DFT results

| Crystal | Space group | Theory | Result |
|---|---|---|---|
| BaSrAuI | R3m | r2SCAN+rVV10 | E_form -1.17 eV atom⁻¹ |
| Ba3Pd2Ga9 | Immm | DFT-r2SCAN | CIELAB lightness 81; redness (a*) 0.00; color parameter b* 3; chroma (C*_ab) 3 |
| Mn2NbGa | Fm-3m | r2SCAN + SOC | m_L(Mn) with spins along the a direction 0.002 Bohr magnetons; m_L(Nb) with spins along the a direction -0.021 Bohr magnetons |
| Nb3Mo(PO4)6 | R3 | DFT-HSE06 | computed min. direct gap 1.70 eV |